Calculated properties

compound & symmetry & theory & result \\
\hline
BiInS & Pnma & DFT-HSE06 & theoretical band gap 1.0 eV \\
MnPt$_7$ & Fm$\bar{3}$m & DFT-r2SCAN & bulk modulus B$_0$ 249 GPa \\